First-principles data

Q: What does r²SCAN+rVV10 give for N2H4 adsorbed on bare MgO(100) (coverage 0.71 per nm², intact)?
A: The shortest adsorbate–surface N–Mg distance is 2.37 Å, the largest adsorption-induced change in N-N bond length is 0.006 Å and the largest N-H bond length change upon adsorption is 0.005 Å.